Relaxed structures from a DFT study of Ru on Si's site at the 30° Shockley partial in Si (Fd-3m)

They can include metastable forms and reference structures, such as a clean host or a free molecule. Learned potentials proposed many of the starting structures, and made any amorphous part.

The defect in the perfect supercell (RuSi575), relaxed in r2SCAN:
576
Lattice="20.0042 -18.8602 0 20.0042 18.8602 0 0 0 15.3993" pbc="T T T"
Si 20.004 -16.502 0
Si 22.227 -15.715 0
Si 15.56 -13.361 0
Si 22.23 -13.357 0
Si 17.783 -12.574 0
Si 24.453 -12.57 0
Si 11.114 -10.217 0
Si 17.784 -10.215 0
Si 24.455 -10.211 0
Si 13.337 -9.431 0
Si 20.008 -9.429 0
Si 26.679 -9.422 0.003
Si 13.337 -7.072 0
Si 20.013 -7.071 -0.001
Si 8.888 -6.287 0
Si 15.561 -6.286 0
Si 22.238 -6.286 -0.001
Si 8.89 -3.929 0
Si 15.56 -3.928 0
Si 22.233 -3.928 0
Si 28.903 -3.935 0
Si 4.443 -3.143 0
Si 11.113 -3.143 0
Si 17.784 -3.143 0
Si 24.456 -3.144 -0.001
Si 4.444 -0.785 0
Si 11.113 -0.785 0
Si 17.782 -0.785 0
Si 24.452 -0.786 0
Si 37.784 -0.787 0
Si -0.002 0 -0.001
Si 6.668 0.001 0
Si 13.336 0.001 0
Si 20.005 0.001 0
Si 26.674 -0.001 0
Si 33.341 -0.009 0
Si 6.669 2.359 0
Si 13.336 2.36 0
Si 20.004 2.359 0
Si 26.672 2.357 0
Si 33.341 2.353 -0.001
Si 8.892 3.146 0.001
Si 22.227 3.145 0
Si 28.896 3.139 0
Si 35.563 3.14 0
Si 8.896 5.505 0.002
Si 22.225 5.502 0
Si 28.896 5.499 0
Si 17.779 6.292 -0.002
Si 24.448 6.288 0
Si 31.118 6.285 0
Si 24.447 8.645 0
Si 11.113 8.665 0.002
Si 13.358 9.428 0.039
Si 19.998 9.433 -0.001
Si 26.67 9.43 0
Si 19.994 11.79 -0.001
Si 26.669 11.788 0
Si 22.219 12.574 0.001
Si 22.224 14.932 0
Si 32.23 -6.294 1.844
Si 18.893 -15.716 1.925
Si 18.895 -13.358 1.925
Si 25.564 -13.357 1.925
Si 14.449 -12.574 1.925
Si 21.118 -12.571 1.925
Si 14.449 -10.216 1.925
Si 21.12 -10.214 1.925
Si 27.792 -10.212 1.924
Si 10.002 -9.431 1.925
Si 16.673 -9.43 1.925
Si 23.344 -9.427 1.925
Si 30.01 -9.408 1.922
Si 10.001 -7.073 1.926
Si 16.675 -7.072 1.925
Si 23.363 -7.07 1.916
Si 30.009 -7.055 1.924
Si 12.225 -6.287 1.926
Si 18.899 -6.286 1.924
Si 25.596 -6.288 1.907
Si 5.554 -3.93 1.925
Si 12.225 -3.929 1.925
Si 18.896 -3.929 1.924
Si 25.57 -3.93 1.923
Si 32.226 -3.937 1.922
Si 7.777 -3.144 1.925
Si 14.448 -3.143 1.925
Si 21.119 -3.143 1.924
Si 27.79 -3.144 1.923
Si 34.447 -3.147 1.919
Si 1.108 -0.787 1.924
Si 7.778 -0.786 1.925
Si 14.448 -0.784 1.925
Si 21.117 -0.785 1.925
Si 27.786 -0.788 1.924
Si 34.452 -0.79 1.927
Si 3.332 0 1.925
Si 10.001 0 1.925
Si 16.67 0.002 1.925
Si 23.34 0 1.925
Si 30.01 -0.01 1.923
Si 36.673 0 1.925
Si 3.334 2.358 1.925
Si 10.001 2.357 1.926
Si 16.669 2.361 1.924
Si 23.338 2.358 1.925
Si 30.009 2.351 1.923
Si 36.675 2.357 1.926
Si 5.557 3.145 1.925
Si 12.222 3.146 1.924
Si 18.892 3.146 1.925
Si 25.561 3.144 1.925
Si 32.23 3.14 1.925
Si 12.22 5.506 1.923
Si 18.89 5.504 1.924
Si 25.56 5.502 1.925
Si 32.23 5.499 1.924
Si 7.782 6.291 1.925
Si 14.445 6.275 1.925
Si 21.113 6.289 1.925
Si 27.784 6.285 1.925
Si 21.111 8.647 1.924
Si 27.783 8.644 1.925
Si 16.669 9.439 1.921
Si 23.334 9.431 1.925
Si 16.617 11.795 1.894
Si 23.331 11.789 1.925
Si 18.856 12.573 1.91
Si 25.555 12.573 1.926
Si 18.884 14.93 1.922
Si 21.109 15.715 1.924
Si 14.459 8.631 1.95
Si 20.005 -16.502 3.85
Si 22.227 -15.716 3.85
Si 22.229 -13.358 3.85
Si 17.784 -12.572 3.85
Si 24.452 -12.571 3.85
Si 11.114 -10.217 3.85
Si 17.785 -10.214 3.85
Si 24.455 -10.214 3.849
Si 13.337 -9.43 3.85
Si 20.009 -9.428 3.85
Si 26.678 -9.427 3.849
Si 20.017 -7.071 3.847
Si 26.681 -7.07 3.849
Si 22.243 -6.286 3.844
Si 15.561 -3.928 3.85
Si 22.233 -3.929 3.849
Si 35.557 -3.928 3.847
Si 4.441 -3.145 3.85
Si 17.784 -3.143 3.85
Si 24.455 -3.145 3.848
Si 31.12 -3.147 3.848
Si 4.443 -0.787 3.85
Si 17.783 -0.785 3.849
Si 24.453 -0.787 3.849
Si 37.784 -0.786 3.85
Si -0.002 0 3.85
Si 6.666 0 3.85
Si 13.335 0.002 3.85
Si 26.675 0 3.849
Si 33.341 -0.001 3.85
Si 6.667 2.358 3.85
Si 13.334 2.36 3.85
Si 26.673 2.357 3.849
Si 8.89 3.144 3.85
Si 28.897 3.139 3.849
Si 8.891 5.502 3.85
Si 22.225 5.503 3.85
Si 28.896 5.498 3.849
Si 11.112 6.292 3.849
Si 17.778 6.292 3.849
Si 24.448 6.288 3.85
Si 31.119 6.285 3.85
Si 11.11 8.65 3.846
Si 24.446 8.646 3.85
Si 17.777 8.651 3.849
Si 19.999 9.434 3.849
Si 13.326 11.796 3.813
Si 19.979 11.791 3.84
Si 15.546 12.574 3.842
Si 22.208 12.574 3.845
Si 22.221 14.931 3.849
Si 17.776 15.716 3.849
Si 15.561 -13.359 3.85
Si 13.339 -7.072 3.85
Si 8.887 -6.288 3.851
Si 15.563 -6.286 3.85
Si 28.9 -6.28 3.851
Si 8.889 -3.93 3.85
Si 28.897 -3.925 3.851
Si 11.113 -3.144 3.85
Si 11.113 -0.786 3.85
Si 31.12 -0.79 3.85
Si 20.006 0.001 3.85
Si 20.004 2.36 3.85
Si 33.342 2.356 3.85
Si 15.558 3.143 3.851
Si 22.227 3.145 3.85
Si 35.564 3.144 3.85
Si 15.558 5.501 3.854
Si 13.33 9.44 3.85
Si 26.67 9.429 3.85
Si 26.666 11.787 3.851
Si 18.893 -15.716 5.775
Si 18.895 -13.358 5.775
Si 25.562 -13.358 5.775
Si 14.449 -12.572 5.775
Si 21.118 -12.572 5.775
Si 14.45 -10.215 5.775
Si 21.12 -10.214 5.775
Si 27.786 -10.214 5.775
Si 10.002 -9.431 5.775
Si 16.673 -9.429 5.775
Si 23.344 -9.428 5.775
Si 10.001 -7.073 5.775
Si 16.679 -7.071 5.775
Si 23.346 -7.071 5.775
Si 30.009 -7.069 5.775
Si 12.225 -6.287 5.775
Si 18.905 -6.286 5.775
Si 25.568 -6.285 5.775
Si 32.231 -6.29 5.775
Si 5.552 -3.93 5.775
Si 12.225 -3.929 5.775
Si 18.898 -3.928 5.775
Si 25.564 -3.928 5.775
Si 32.228 -3.932 5.775
Si 7.776 -3.144 5.775
Si 14.448 -3.143 5.775
Si 21.121 -3.144 5.775
Si 27.785 -3.14 5.775
Si 34.449 -3.145 5.775
Si 1.109 -0.786 5.775
Si 7.778 -0.786 5.775
Si 14.447 -0.784 5.775
Si 21.118 -0.786 5.775
Si 27.785 -0.784 5.775
Si 34.452 -0.787 5.775
Si 3.332 0 5.775
Si 10.001 0 5.775
Si 16.671 -0.001 5.775
Si 23.342 -0.001 5.775
Si 30.008 -0.002 5.775
Si 36.674 0 5.775
Si 3.334 2.358 5.775
Si 10.001 2.358 5.775
Si 16.671 2.357 5.775
Si 23.339 2.357 5.775
Si 30.008 2.356 5.775
Si 36.675 2.358 5.775
Si 5.556 3.144 5.775
Si 12.223 3.147 5.775
Si 18.892 3.147 5.775
Si 25.562 3.144 5.775
Si 32.23 3.143 5.775
Si 12.222 5.505 5.775
Si 18.89 5.506 5.775
Si 25.56 5.501 5.775
Si 32.231 5.501 5.775
Si 7.78 6.289 5.775
Si 14.443 6.293 5.775
Si 21.113 6.29 5.775
Si 27.784 6.284 5.775
Si 21.11 8.648 5.775
Si 27.783 8.642 5.775
Si 14.444 8.653 5.775
Si 10.003 9.434 5.775
Si 16.666 9.436 5.775
Si 23.333 9.432 5.775
Si 16.655 11.791 5.775
Si 23.32 11.789 5.775
Si 18.879 12.575 5.775
Si 25.548 12.573 5.775
Si 18.886 14.932 5.775
Si 21.11 15.716 5.775
Si 20.005 -16.502 7.7
Si 22.227 -15.716 7.7
Si 15.561 -13.359 7.7
Si 22.229 -13.358 7.7
Si 17.784 -12.572 7.7
Si 24.452 -12.571 7.7
Si 11.114 -10.217 7.7
Si 17.785 -10.214 7.7
Si 24.455 -10.214 7.7
Si 13.338 -9.43 7.7
Si 20.009 -9.428 7.7
Si 26.678 -9.427 7.701
Si 13.339 -7.072 7.699
Si 20.017 -7.071 7.703
Si 26.681 -7.07 7.701
Si 8.887 -6.288 7.699
Si 15.563 -6.286 7.699
Si 22.243 -6.286 7.706
Si 28.9 -6.28 7.699
Si 8.889 -3.93 7.699
Si 15.561 -3.928 7.7
Si 22.233 -3.929 7.701
Si 28.897 -3.925 7.699
Si 35.557 -3.928 7.703
Si 4.441 -3.145 7.7
Si 11.113 -3.144 7.699
Si 17.784 -3.143 7.7
Si 24.455 -3.145 7.702
Si 31.12 -3.147 7.701
Si 4.443 -0.787 7.7
Si 11.113 -0.786 7.699
Si 17.783 -0.785 7.7
Si 24.453 -0.787 7.701
Si 31.12 -0.79 7.699
Si 37.784 -0.786 7.7
Si -0.002 0 7.7
Si 6.666 0 7.7
Si 13.335 0.002 7.7
Si 20.006 0.001 7.699
Si 26.675 0 7.701
Si 33.341 -0.001 7.7
Si 6.667 2.358 7.7
Si 13.334 2.36 7.7
Si 20.004 2.36 7.7
Si 26.673 2.358 7.7
Si 33.342 2.356 7.699
Si 8.89 3.144 7.7
Si 15.558 3.143 7.698
Si 22.227 3.145 7.699
Si 28.897 3.139 7.701
Si 35.564 3.144 7.7
Si 8.891 5.502 7.7
Si 15.559 5.501 7.695
Si 22.225 5.503 7.7
Si 28.896 5.498 7.701
Si 11.112 6.292 7.701
Si 17.778 6.292 7.701
Si 24.448 6.288 7.7
Si 31.119 6.285 7.7
Si 11.111 8.65 7.704
Si 24.446 8.646 7.7
Si 17.777 8.651 7.7
Si 13.33 9.44 7.699
Si 19.999 9.434 7.701
Si 26.67 9.429 7.699
Si 13.326 11.796 7.737
Si 19.979 11.791 7.709
Si 26.666 11.787 7.698
Si 15.546 12.574 7.707
Si 22.208 12.574 7.704
Si 22.221 14.931 7.7
Si 17.776 15.716 7.701
Si 18.893 -15.716 9.625
Si 18.895 -13.358 9.625
Si 25.564 -13.357 9.625
Si 14.449 -12.574 9.625
Si 21.118 -12.571 9.625
Si 14.449 -10.216 9.625
Si 21.12 -10.213 9.625
Si 27.792 -10.212 9.625
Si 10.002 -9.431 9.625
Si 16.673 -9.43 9.625
Si 23.344 -9.427 9.625
Si 30.01 -9.408 9.627
Si 10.001 -7.073 9.624
Si 16.675 -7.072 9.625
Si 23.364 -7.07 9.633
Si 30.009 -7.055 9.625
Si 12.225 -6.287 9.624
Si 18.899 -6.286 9.625
Si 25.596 -6.288 9.642
Si 5.554 -3.93 9.624
Si 12.225 -3.929 9.624
Si 18.896 -3.928 9.625
Si 25.57 -3.93 9.627
Si 32.226 -3.937 9.628
Si 7.778 -3.144 9.624
Si 14.448 -3.143 9.624
Si 21.119 -3.143 9.625
Si 27.79 -3.144 9.627
Si 34.447 -3.147 9.63
Si 1.108 -0.787 9.625
Si 7.778 -0.786 9.624
Si 14.448 -0.784 9.624
Si 21.117 -0.785 9.625
Si 27.786 -0.787 9.625
Si 34.453 -0.79 9.623
Si 3.332 0 9.625
Si 10.001 0 9.624
Si 16.671 0.002 9.625
Si 23.34 0.001 9.625
Si 30.01 -0.011 9.627
Si 36.674 0 9.625
Si 3.334 2.358 9.625
Si 10.001 2.357 9.624
Si 16.669 2.361 9.625
Si 23.338 2.358 9.624
Si 30.009 2.351 9.627
Si 36.675 2.357 9.624
Si 5.557 3.145 9.624
Si 12.223 3.146 9.626
Si 18.892 3.146 9.625
Si 25.561 3.144 9.625
Si 32.23 3.14 9.625
Si 12.22 5.506 9.627
Si 18.89 5.504 9.626
Si 25.56 5.502 9.624
Si 32.23 5.499 9.625
Si 7.783 6.291 9.624
Si 14.446 6.275 9.624
Si 21.113 6.289 9.625
Si 27.784 6.285 9.625
Si 14.459 8.631 9.599
Si 21.11 8.647 9.626
Si 27.783 8.644 9.625
Si 16.668 9.439 9.629
Si 23.334 9.431 9.625
Si 23.331 11.789 9.624
Si 18.856 12.573 9.64
Si 25.556 12.573 9.624
Si 18.885 14.93 9.627
Si 21.109 15.715 9.625
Si 32.229 -6.294 9.706
Si 16.617 11.795 9.656
Si 20.005 -16.502 11.549
Si 22.228 -15.715 11.549
Si 15.56 -13.361 11.55
Si 22.23 -13.357 11.549
Si 17.783 -12.574 11.55
Si 24.454 -12.57 11.549
Si 11.114 -10.217 11.55
Si 17.784 -10.215 11.55
Si 24.455 -10.211 11.55
Si 13.337 -9.43 11.549
Si 20.008 -9.429 11.55
Si 26.679 -9.422 11.546
Si 13.337 -7.072 11.549
Si 8.888 -6.287 11.549
Si 15.561 -6.286 11.549
Si 8.89 -3.929 11.549
Si 15.56 -3.928 11.549
Si 28.903 -3.935 11.549
Si 4.443 -3.143 11.549
Si 11.113 -3.143 11.549
Si 17.784 -3.143 11.549
Si 4.444 -0.785 11.549
Si 11.113 -0.785 11.549
Si 17.783 -0.785 11.549
Si 24.452 -0.786 11.549
Si 37.784 -0.787 11.55
Si 6.668 0.001 11.549
Si 13.336 0.001 11.549
Si 20.005 0.001 11.549
Si 26.674 0 11.55
Si 33.341 -0.009 11.549
Si 6.669 2.359 11.549
Si 13.336 2.36 11.549
Si 20.004 2.359 11.549
Si 26.672 2.357 11.55
Si 8.893 3.146 11.549
Si 22.227 3.145 11.549
Si 28.896 3.139 11.55
Si 35.563 3.14 11.55
Si 8.896 5.505 11.548
Si 22.225 5.502 11.549
Si 28.896 5.499 11.55
Si 24.448 6.288 11.549
Si 31.118 6.285 11.55
Si 24.447 8.645 11.549
Si 11.113 8.665 11.547
Si 13.359 9.428 11.51
Si 26.671 9.43 11.549
Si 26.669 11.788 11.549
Si 22.219 12.575 11.549
Si 22.224 14.932 11.549
Si 20.013 -7.071 11.55
Si 26.731 -7.066 11.573
Si 22.238 -6.286 11.551
Si 28.98 -6.292 11.595
Si 22.233 -3.928 11.55
Si 35.558 -3.935 11.555
Si 31.126 -3.173 11.561
Si 24.456 -3.144 11.55
Si 31.123 -0.798 11.557
Si -0.002 0 11.55
Si 33.341 2.353 11.55
Si 15.558 3.146 11.551
Si 15.557 5.506 11.554
Si 11.118 6.297 11.557
Si 17.779 6.292 11.551
Si 17.774 8.649 11.554
Si 19.998 9.433 11.551
Si 19.994 11.791 11.55
Si 15.476 12.568 11.596
Si 17.775 15.716 11.551
Si 13.23 11.808 11.724
Si 18.892 -15.719 13.475
Si 18.894 -13.36 13.475
Si 25.559 -13.361 13.474
Si 14.448 -12.575 13.475
Si 21.118 -12.573 13.475
Si 14.449 -10.216 13.474
Si 21.119 -10.215 13.474
Si 27.759 -10.23 13.474
Si 10.002 -9.431 13.474
Si 16.672 -9.43 13.474
Si 23.343 -9.427 13.474
Si 29.963 -9.431 13.474
Si 10.001 -7.073 13.474
Si 16.674 -7.072 13.474
Si 23.354 -7.07 13.474
Si 30.219 -7.047 13.475
Si 12.225 -6.287 13.474
Si 18.899 -6.286 13.474
Si 25.582 -6.286 13.475
Si 32.228 -3.968 13.475
Si 5.554 -3.929 13.474
Si 12.225 -3.929 13.474
Si 18.896 -3.928 13.474
Si 25.57 -3.929 13.475
Si 34.435 -3.172 13.475
Si 7.778 -3.143 13.474
Si 14.448 -3.143 13.474
Si 21.119 -3.143 13.475
Si 27.794 -3.146 13.475
Si 1.11 -0.785 13.474
Si 7.779 -0.785 13.474
Si 14.448 -0.785 13.474
Si 21.117 -0.785 13.474
Si 27.784 -0.789 13.474
Si 34.443 -0.798 13.474
Si 3.333 0 13.474
Si 10.002 0.001 13.474
Si 16.671 0.001 13.474
Si 23.34 0 13.474
Si 30.008 -0.01 13.475
Si 36.67 -0.009 13.475
Si 3.333 2.357 13.474
Si 10.002 2.359 13.474
Si 16.67 2.358 13.474
Si 23.338 2.358 13.474
Si 30.008 2.352 13.474
Si 36.672 2.352 13.474
Si 5.556 3.142 13.474
Si 12.224 3.144 13.474
Si 18.892 3.145 13.475
Si 25.561 3.144 13.475
Si 32.23 3.138 13.475
Si 12.225 5.502 13.474
Si 18.891 5.503 13.474
Si 25.56 5.501 13.474
Si 32.23 5.498 13.474
Si 7.782 6.275 13.474
Si 14.438 6.297 13.474
Si 21.114 6.289 13.474
Si 27.784 6.285 13.474
Si 21.112 8.646 13.474
Si 27.783 8.644 13.474
Si 14.448 8.665 13.474
Si 23.335 9.431 13.474
Si 16.664 9.452 13.475
Ru 12.224 10.505 13.475
Si 16.663 11.805 13.475
Si 23.331 11.789 13.474
Si 18.886 12.579 13.475
Si 25.556 12.573 13.474
Si 18.891 14.935 13.474
Si 21.113 15.718 13.474
Si 13.23 11.809 15.225
Si 26.73 -7.066 15.376
Si 28.98 -6.292 15.354
Si 35.558 -3.935 15.394
Si 31.126 -3.173 15.388
Si 31.123 -0.798 15.392
Si 15.558 3.146 15.398
Si 15.557 5.506 15.395
Si 11.118 6.297 15.392
Si 17.774 8.649 15.394
Si 15.475 12.568 15.353
Si 17.775 15.716 15.397
